First-principles data

Calculations on a Pd dopant on a Pt site (next to 12 Pt) in Pt7Sn (Fm-3m) (substituted fraction x = 1/28) with HSE06 yield a ΔE_sub of -0.09 eV.